| Formula | Symmetry | Method | Theoretical smallest direct gap [eV] | experimental value |
|---|---|---|---|---|
| SrMn$_{2}$O$_{8}$ | P-3m1 | DD-RSH-CAM | 4.871 | - |
| defect chalcopyrite HgIn2Te4 | I-4 | HSE06@PBE | 1.156 | band gap 0.86 eV (defect chalcopyrite (uncertain), 298 K) |